Simulation summary

r2SCAN+rVV10 predicts that K3Sc3CrTe8 (space group No. 166) has a net magnetic moment μ of 0.00 μB/atom.
r2SCAN predicts that V2MoPt (space group P4/mmm) has a net magnetic moment μ of 0.45 μB/atom.
r2SCAN+rVV10 predicts that Rb2BaNp2S7 (space group No. 139) has a net magnetic moment μ of 0.00 μB/atom.
r2SCAN gives MoZnSn4 (space group I4/mcm) a net magnetic moment μ of 0.06 μB/atom.
r2SCAN+U+rVV10 predicts that FeCl4 (iron tetrachloride) (space group No. 65) has a net magnetic moment μ of 0.00 μB/atom.
r2SCAN gives VMn2Zn (space group No. 123) a net magnetic moment μ of 0.00 μB/atom.
r2SCAN gives Y4CoAu (space group No. 2) a net magnetic moment μ of 0.00 μB/atom.
Measurements on CeCo4B (P6/mmm) find a saturation moment per atom of 0.298 μB (CeCo4B type). r2SCAN gives CeCo4B (space group No. 191) a net magnetic moment μ of 0.54 μB/atom.
r2SCAN gives YMnIn5 (space group No. 123) a net magnetic moment μ of 0.00 μB/atom.
r2SCAN gives MnPd8Sb2 (space group No. 44) a net magnetic moment μ of 0.00 μB/atom.
r2SCAN gives Ni2RhSe4 (space group P-1) a net magnetic moment μ of 0.00 μB/atom.
r2SCAN+rVV10 predicts that CrZr3Te8 (space group No. 166) has a net magnetic moment μ of 0.00 μB/atom.
r2SCAN gives Mn4SnSb3 (space group No. 187) a net magnetic moment μ of 1.81 μB/atom.
r2SCAN gives CoZn5 (space group No. 189) a net magnetic moment μ of 0.00 μB/atom.
r2SCAN predicts that Y2AmF8 (space group No. 12) has a net magnetic moment μ of 0.64 μB/atom.
r2SCAN+U gives Cr3B7O13Br (space group F-43c) a net magnetic moment μ of 0.00 μB/atom.
r2SCAN gives V3CrIr4 (space group No. 65) a net magnetic moment μ of 0.03 μB/atom.
r2SCAN gives BaRu(BO3)2 (space group R-3) a net magnetic moment μ of 0.00 μB/atom.
r2SCAN+U predicts that Ba3Mn2V4O14F2 (space group No. 12) has a net magnetic moment μ of 0.00 μB/atom.
r2SCAN gives La2Zr3Ge4 (space group P21/c) a net magnetic moment μ of 0.10 μB/atom.
r2SCAN+rVV10 gives K3Sc2CrSe6 (space group No. 12) a net magnetic moment μ of 0.25 μB/atom.
r2SCAN+rVV10 gives K3CeAc2S6 (space group No. 12) a net magnetic moment μ of 0.08 μB/atom.
r2SCAN predicts that Nb3FeN (space group No. 63) has a net magnetic moment μ of 0.00 μB/atom.
r2SCAN gives Bi2Rh2O7 pyrochlore a net magnetic moment μ of 0.03 μB/atom.
r2SCAN+rVV10 gives TlCrSnTe4 (space group No. 6) a net magnetic moment μ of 0.00 μB/atom.
r2SCAN gives V2CrRh (space group P4/mmm) a net magnetic moment μ of 0.26 μB/atom.
r2SCAN predicts that La2CrIr3As4 (space group No. 115) has a net magnetic moment μ of 0.00 μB/atom.
r2SCAN gives La4Ti5O2S12 (space group No. 38) a net magnetic moment μ of 0.09 μB/atom.
r2SCAN+U gives K2UMoO6 (space group No. 139) a net magnetic moment μ of 0.00 μB/atom.
r2SCAN predicts that BaFeRuP2 (space group No. 119) has a net magnetic moment μ of 0.00 μB/atom.
r2SCAN predicts that SrCu2(BO3)2 (SCBO) (space group No. 140) has a net magnetic moment μ of 0.00 μB/atom.
r2SCAN predicts that BaCa4Mg2 (space group No. 65) has a net magnetic moment μ of 0.12 μB/atom.